Computed values

At the r²SCAN level, Pb substituting for Bi in MoBiF6 (R-3) (1 in 4) shows a total spin magnetic moment of the cell of 11 μB and a maximum atom-resolved spin moment of 1.984 μB. At the r2SCAN+rVV10 level, a neutral Sc vacancy in Sc2CrSbO8 (Cmmm) (24-site supercell) shows a total spin magnetic moment of the cell of 0.961 μB and a maximum atom-resolved spin moment of 0.126 μB. At the PBEsol+SOC level, a neutral Ga vacancy (site 3 of 3) in Ga5AlN5As (P3) (36-site supercell) shows a total spin magnetic moment of the cell of 2.925 μB, a maximum atom-resolved spin moment of 0.361 μB and a maximum on-site orbital magnetic moment (absolute value) of 0.005 μB. At the PBEsol+SOC level, Ti substituting for Rh in CuRhSnSe4 (Imma) (1 in 4) (remark: doubtful: the moment doesn't fit the electron count, so bands are partly filled on this k-mesh) shows a total spin magnetic moment of the cell of 0.674 μB, a maximum atom-resolved spin moment of 0.498 μB and a maximum on-site orbital magnetic moment (absolute value) of 0.012 μB. At the r²SCAN level, a neutral Hg vacancy (site 2 of 2) in Hg2Zn4S5Se (P3m1) (36-atom cell) (remark: doubtful: the moment doesn't fit the electron count, so bands are partly filled on this k-mesh) shows a total spin magnetic moment of the cell of 0.781 μB and a maximum atom-resolved spin moment of 0.126 μB. At the GGA-PBEsol level, a neutral Ag vacancy in calcium silver zinc phosphide Ca2AgZn2P3 (P6_3/mmc) (48-site supercell) (remark: doubtful) shows a total spin magnetic moment of the cell of 0.242 μB and a maximum atom-resolved spin moment of 0.035 μB. At the HSE06 level, a Sn substitutional on Sb in Ca3SbBr3 (Pm-3m) (1-in-4 replacement) (remark: doubtful) shows a total spin magnetic moment of the cell of 0.250 μB and a maximum atom-resolved spin moment of 0.100 μB. According to SCAN+rVV10, a neutral In vacancy in yttrium scandium indium nitride YSc3In2N6 (P-3m1) (36-site supercell) (remark: doubtful: the moment doesn't fit the electron count, so bands are partly filled on this k-mesh) has a total spin magnetic moment of the cell of 1.939 μB and a maximum atom-resolved spin moment of 0.339 μB. According to LDA, a Co substitutional on Ti in titanium trisulfide (TiS3) (P2_1/m) (1-in-8 replacement) (remark: doubtful: the moment doesn't fit the electron count, so bands are partly filled on this k-mesh) has a total spin magnetic moment of the cell of 0.670 μB and a maximum atom-resolved spin moment of 0.292 μB. At the mBJ level, a Mg substitutional on Ti in LN-type zinc metatitanate (x_Mg = 25%) shows a total spin magnetic moment of the cell of 2 μB and a maximum atom-resolved spin moment of 0.503 μB. According to HSE06, a neutral Sc vacancy in magnesium scandium manganese sulfide Mg2Sc3MnS8 (R-3m) (28-site supercell) has a total spin magnetic moment of the cell of 5 μB and a maximum atom-resolved spin moment of 3.637 μB. At the r²SCAN level, a Mg substitutional on Na in sodium lithium barium hydride NaLiBa2H6 (P4/mmm) (1-in-4 replacement) (remark: doubtful) shows a total spin magnetic moment of the cell of 0.260 μB and a maximum atom-resolved spin moment of 0.011 μB. At the r2SCAN+D3(BJ) level, an As substitutional on S in potassium magnesium copper sulfide KMgCuS2 (P-1) (1-in-12 replacement) shows a total spin magnetic moment of the cell of 1 μB and a maximum atom-resolved spin moment of 0.214 μB. According to AM05, the neutral Pb self-interstitial in lead cobalt fluoride PbCo2F6 (P-31m) (27-site supercell) has a total spin magnetic moment of the cell of 18 μB and a maximum atom-resolved spin moment of 2.599 μB. At the WC level, Na substituting for Sr in CsSrCO3F (Amm2) (1 in 4) shows a total spin magnetic moment of the cell of 0.999 μB and a maximum atom-resolved spin moment of 0.116 μB. At the mBEEF level, a Ta substitutional on Hf in zinc hafnium oxide Zn2HfO4 (Pbam) (1-in-4 replacement) shows a total spin magnetic moment of the cell of 0.938 μB and a maximum atom-resolved spin moment of 0.684 μB. According to HSE06, a neutral O interstitial in UWB4 (Cmmm) (24-atom cell) (remark: doubtful) has a total spin magnetic moment of the cell of 5.889 μB. According to r²SCAN, a Rh substitutional on Cu in delafossite YCuO2 (R-3m) (x_Rh = 14.3%) has a total spin magnetic moment of the cell of 2 μB. According to GGA-PBEsol, a neutral interstitial Ar atom in magnesium scandium vanadium oxide MgSc2VO6 (P1) (30-site supercell) has a total spin magnetic moment of the cell of 3 μB and a maximum atom-resolved spin moment of 0.813 μB. At the GGA-PBEsol level, a neutral Si vacancy (next to 2 Ge and 2 Si) in GeSi2 (P2/m) (48-atom cell) (remark: doubtful) shows a total spin magnetic moment of the cell of 0.372 μB and a maximum atom-resolved spin moment of 0.069 μB. At the GGA-PBEsol level, Ba3Mn3Zn3Se8S (Cm) (far configuration) (remark: not the ground state) shows a total spin magnetic moment of the cell of 30 μB, a maximum atom-resolved spin moment of 4.416 μB and an energy of the pair relative to the two isolated defects of -0.118 eV. At the r²SCAN level, Er substituting for Y in A-type Y2O3 (P-3m1) (1 in 12) shows a total spin magnetic moment of the cell of 3 μB and a maximum atom-resolved spin moment of 2.905 μB. According to AM05, Bi substituting for Se in CuGa2AsSe2 (I-4m2) (1 in 10) (remark: doubtful: the moment doesn't fit the electron count, so bands are partly filled on this k-mesh) has a total spin magnetic moment of the cell of 0.545 μB and a maximum atom-resolved spin moment of 0.106 μB. At the GGA-PBEsol level, a neutral Sc vacancy in scandium iridium oxide Sc6IrO12 (R-3) (38-site supercell) (remark: doubtful: the cell isn't fully relaxed) shows a total spin magnetic moment of the cell of 3 μB and a maximum atom-resolved spin moment of 0.741 μB. According to GGA-PBEsol, neutral antisite Se on the Ag sublattice in strontium silver chromium selenide SrAgCrSe3 (P2_1/m) (24-site supercell) (remark: doubtful: the moment doesn't fit the electron count, so bands are partly filled on this k-mesh) has a total spin magnetic moment of the cell of 12.15 μB and a maximum atom-resolved spin moment of 2.946 μB. At the GGA-PBEsol level, a Ga substitutional on Si in X1-lutetium oxyorthosilicate (1-in-4 replacement) shows a total spin magnetic moment of the cell of 0.939 μB and a maximum atom-resolved spin moment of 0.169 μB. At the r²SCAN level, an O substitutional on H (site 1 of 2) in cesium magnesium hydride CsMgH3 (R-3m) (x_O = 11.1%) shows a total spin magnetic moment of the cell of 1 μB and a maximum atom-resolved spin moment of 0.288 μB. At the GGA-PBEsol level, Ta substituting for Mo in CsScMo2O8 (P-3m1) (1 in 6) shows a total spin magnetic moment of the cell of 1 μB and a maximum atom-resolved spin moment of 0.370 μB. According to r²SCAN, Pd substituting for Cu in delafossite CuGaO2 (R-3m) (7.69% Pd) has a total spin magnetic moment of the cell of 1 μB and a maximum atom-resolved spin moment of 0.347 μB. At the HSEsol level, an Al substitutional on Zn (next to 4 Ir and 4 Zn) in Ta-Ir-Zn compound TaIrZn2 (F-43m) (1-in-16 replacement) (remark: doubtful) shows a total spin magnetic moment of the cell of 0.250 μB and a maximum atom-resolved spin moment of 0.028 μB. At the TM level, a Br substitutional on Cl (site 1 of 2) in sodium lead manganese chloride Na2PbMnCl6 (R3) (1-in-24 replacement) shows a total spin magnetic moment of the cell of 20 μB and a maximum atom-resolved spin moment of 4.473 μB. At the r2SCAN+rVV10 level, V substituting for Hf (next to 4 S, 1 Se and 1 Te) in Hf5S6Se2Te2 (Cm) (1 in 10) (remark: doubtful: the moment doesn't fit the electron count, so bands are partly filled on this k-mesh) shows a total spin magnetic moment of the cell of 2 μB and a maximum atom-resolved spin moment of 1.782 μB.